formula	symmetry	case	method	remark	D(E) averaged from about 0.2 eV below to about 0.2 eV above E_F [states/eV per atom]
Na (1 1 1) surface	Im-3m, No. 229	4.8 Å thick	WC	doubtful	0.560